Task: estimate the WC result for SrNbNO2 (Ima2).
Answer: volume 13.2 Å³/atom

Q: What does r2SCAN meta-GGA give for LuAlH4F2 (I4/mmm) (remark: doubtful)?
A: The hole mass (harmonic mean over directions) is 0.699 m_e.